First-principles data

At the r2SCAN ΔSCF on r2SCAN+rVV10 geometries level, a C atom (in C3H9O4Si; bonded to 2 H, O and C) of the adsorbed product of the step O-SiHMe(OEt)* + O3 → O-SiH(OEt)(OOOMe)* (earlier: SiHMe(OEt)2 binds at O-H and loses OEt as EtOH) on α-cristobalite SiO2(101) with 4.9 single silanols per nm² (coverage 0.61 per nm²) (remark: not checked against measurements; the product may have lower forms) shows a core-level C 1s binding-energy shift (relative to C bonded to 2 H, O and C in gaseous SiHMe(OEt)2) of 0.16 eV, an initial-state part of the C 1s shift (relative to C bonded to 2 H, O and C in gaseous SiHMe(OEt)2) of 0.72 eV and a final-state (screening) part of the C 1s shift (relative to C bonded to 2 H, O and C in gaseous SiHMe(OEt)2) of -0.56 eV. According to r2SCAN ΔSCF on r2SCAN+rVV10 geometries, a C atom (bonded to 3 H and C; one of 6 alike) of intact adsorbed Al(OiPr)3 on hydroxylated α-Al2O3(0001) slab carrying 15.3 bridging OH groups per square nanometer of surface (adsorbate coverage of 0.73 per nm²) (remark: not checked against measurements) has a core-level C 1s binding-energy shift (relative to C bonded to 3 H and C in gaseous Al(OiPr)3) of -1.05 eV, an initial-state part of the C 1s shift (relative to C bonded to 3 H and C in gaseous Al(OiPr)3) of -0.30 eV and a final-state (screening) part of the C 1s shift (relative to C bonded to 3 H and C in gaseous Al(OiPr)3) of -0.75 eV. At the r2SCAN ΔSCF on HSE06 geometries level, a C atom (bonded to 1 H at 1.08 Å and 3 Si at 1.86 to 1.87 Å; bonded to the added H; 3.9 Å into the 4H-SiC from the interface at the Si face (0001) of 4H-SiC) at a Si vacancy with added 3 H (charge 0; spin moment 1 μB; 3.1 Å into the 4H-SiC from the interface at the Si face (0001) of 4H-SiC) in a stack of SiO2 on 4H-SiC(0001) and (000-1) (remark: atoms' shifts narrowly missed their lab check; one small model of the interface; the mean of any spin-split line) shows a core-level C 1s binding-energy shift (relative to the mean line inside the 4H-SiC without the defect) of 0.01 eV. At the HSE06 ΔSCF on r2SCAN+rVV10 geometries level, a C atom (in C6H18N3Sn; bonded to 3 H and N; one of 6 alike) of the adsorbed product of the step O-H* + Sn(NMe2)4 → O-Sn(NMe2)3* + HNMe2 on hydroxyl-terminated monoclinic HfO2 (-111) (terminal OH: 2.3 nm⁻², bridging OH: 2.3 nm⁻², H2O: 2.3 nm⁻²) (adsorbate coverage of 0.76 per nm²) (remark: not checked against measurements; the product may have lower forms) shows a core-level C 1s binding-energy shift (relative to C bonded to 3 H and N in gaseous Sn(NMe2)4) of -1.10 eV.